Calculated properties

Al₃InAs₄ (P3m1, No. 156) was studied in AM05, where its average volume per atom equals 24.3 A^3/atom.

Within LDA, B19 PdTi (+1.2% biaxial strain in the (100) plane) is found to have an electronic DOS in a window of about ±0.2 eV centered on the Fermi energy of 1.176 states/eV per atom, a mean magnitude of the group velocity on the Fermi surface of 2.901 10⁵ m/s, a strain energy of 3.210 meV per atom and a half-trace of the in-plane stress tensor (compression negative) of 3.008 GPa.

Within HSE06+BSE, LiRbS (F4̄3m, No. 216) is found to have a binding energy E_b of the lowest-energy direct exciton of 0.607 eV, an E_opt (first bright exciton) of 2.885 eV and a BSE refractive index at 589 nm of 2.339.

Within LDA, Zr₂N₂Se (P6₃/mmc, No. 194) (at 12 GPa) is found to have an average volume per atom of 13.8 A^3/atom.

calcium orthosilicate (Pbam, No. 55) was studied in vdW-DF3-opt1, where its calculated band gap E_g equals 3.37 eV.

PtTe (P6₃/mmc, No. 194) was studied in optB88-vdW, where its lowest ω_opt(Γ) (< 0 if imaginary) equals 44.84 1/cm.

chalcopyrite AlGaN₂ (+1.6% biaxial strain in the (100) plane) was studied in r²SCAN, where its lattice parameter c equals 9.019 Å, its density equals 4.681 g/cm^3, its ⟨d_NN⟩ equals 1.913 Å, its shortest Al–X distance (X in the first shell) equals 1.896 Å, its distance from Al to its farthest first-shell neighbor equals 1.897 Å and its out-of-plane strain ε_⊥ for the (100) orientation equals -1.758 %.

When CdSe (P63mc) at ambient pressure is measured, the band gap is 1.74 eV (300 K). Within HSE06@PBE, wurtzite CdSe (P63mc) (at 8 GPa) is found to have a calculated min. direct gap of 1.686 eV.

MoSnGe₂ (Pmc2₁, No. 26) was studied in HSE, where its ΔH_f equals 0.34 eV atom⁻¹.

Within HISS, ReMoTiS₆ (Cm, No. 8) is found to have an electronic DOS in a window of about ±0.2 eV centered on the Fermi energy of 0.100 states/eV per atom.

Within GGA-PBEsol, InScY₂N₄ (Cmmm, No. 65) (at 8 GPa) is found to have an average volume per atom of 12.6 A^3/atom.

Within GGA-PBEsol, AuAgInSn3 (Pmm2) is found to have a calculated band gap E_g of 0.00 eV.

Within r²SCAN, Cu₃Ru₅ (Amm2, No. 38) is found to have an electron-phonon coupling strength λ of 0.734 and a mean free path l_e of conduction electrons at 300 K of 1.906 nm.

Within PET-MAD-S 1.6+D3(BJ) (machine-learned potential), HfRuI4Br2 (C2/m) is found to have a G_H of 12.29 GPa, a Young's modulus (Voigt–Reuss–Hill average) of 29.31 GPa, a max. Γ phonon freq. (computed cell) of 228.1 1/cm and a ν_H of 0.193.

Within M06-SX, BAlPSb (R3m) is found to have a calculated band gap E_g of 1.24 eV.

In₄BPAs₄ (Imm2, No. 44) was studied in GFN1-xTB (tight binding), where its lowest ω_opt(Γ) (< 0 if imaginary) equals -134.7 1/cm.